Simulation summary

Task: estimate the GW (G₀W₀@PBE) result for O4 Si1 Sn1 [Cmmm].
Answer: calculated bandgap energy 3.69 eV

Q: What does AM05 give for hafnium titanium germanide (Hf3TiGe4) [Cmmm]?
A: The D(E) averaged from about 0.2 eV below to about 0.2 eV above EF is 0.280 states/eV per atom.

Task: estimate the PBE result for GaAlP2 [P3m1] (+0.75% uniaxial strain along [11-20]).
Answer: static dielectric constant 11.6

Q: What does rev-vdW-DF2 give for Mo1 Se1 Te3 W1 [P3m1]?
A: The lattice constant a is 3.477 Å, the c-axis lattice parameter is 13.81 Å, the crystal density is 8.516 g/cc, the mean nearest-neighbour distance is 2.675 Å, the distance from selenium to the closest atom in its first coordination shell is 2.569 Å and the d_max from Se to its first coordination shell is 2.569 Å.

Q: What does r2SCAN give for 4H-silver [P6_3/mmc] (under uniaxial strain of +0.75% in the [1-100] direction)?
A: The D(E) averaged from about 0.2 eV below to about 0.2 eV above EF is 0.259 states/eV per atom and the mean Fermi velocity ⟨vF⟩ is 14.27 10⁵ m/s.

Q: What does GFN1-xTB (tight binding) give for fluorite-type nickel disilicide (+2% equibiaxial strain in (111), other strain components zero) (remark: without LO-TO splitting)?
A: The highest-frequency Γ mode without LO–TO splitting is 167 cm-1.

Task: estimate the PET-MAD-S 1.6 (machine-learned potential) result for C1 Cu1 N1 S1 [P6_3mc].
Answer: E_f 0.09 eV/atom

Task: estimate the PET-OMAD-S (machine-learned potential) result for MAX-phase niobium gallium carbide.
Answer: E_f -0.61 eV/atom

Q: What does r2SCAN give for barium zirconium titanium oxide (Ba2ZrTiO6) [P4/mmm] (remark: doubtful)?
A: The hole effective mass mh* harmonically averaged over directions is 1.347 m0.

Task: estimate the r2SCAN result for CuAu-ordered AlGaAs2 (biaxial ε∥ = +3%, (110) plane).
Answer: calculated lowest direct bandgap 1.177 eV

Q: What does rev-vdW-DF2 give for PbSiAs2 [R3m]?
A: The atomic volume is 30.2 Å3/atom.

Task: estimate the r2SCAN+D3(BJ)-ATM result for lanthanum yttrium aluminum oxide (LaYAl2O6) [P4/mmm] (remark: without LO-TO splitting).
Answer: highest-frequency Γ mode without LO–TO splitting 811 cm-1

Q: What does PBE give for strontium titanium tin oxide (Sr2TiSnO6) [Fm-3m] (remark: doubtful)?
A: The conduction-band effective mass is 2.98 m0.

Task: estimate the r2SCAN+D4 result for Ag3 As1 Se3 [R3c] (biaxial ε∥ = -2%, (0001) plane).
Answer: conduction-band effective mass 0.37 m0

Q: What does PBE give for B2 iron rhodium (biaxial ε∥ = -4.5%, (001) plane)?
A: The D(E) averaged from about 0.2 eV below to about 0.2 eV above EF is 1.086 states/eV per atom, the mean Fermi velocity ⟨vF⟩ is 3.263 10⁵ m/s, the spin polarization near EF is -48.52 % and the highest spin magnetic moment among all atomic sites is 3.073 μB.
When unstrained FeRh (CsCl type, Pm-3m) is measured, the ordered moment is 3.17 μB (for Fe, ferromagnetic state above 320 K, near-equiatomic).

Q: What does HSE06 give for yttrium scandium gallium nitride (Y2ScGaN4) [R-3m]?
A: The calculated bandgap energy is 1.58 eV.